Compound & System & Functional & Remark & Longitudinal surface stress along the 7.26 Å edge of the surface cell (negative if compressive) [N/m] & Surface stress τ transverse to the 7.26 Å unit-cell edge (τ > 0 tensile) [N/m] & abs. shear surface stress (along the 7.26 Å cell axis) [N/m] \\
\hline
a free-standing (111) film of 3 cation layers cut from monoclinic (P21/c) HfO2 & with 4 H2O taken up on each face per 49 Å² cell & r2SCAN+rVV10 & not checked against measurements & 1.21 & -0.59 & 0.36 \\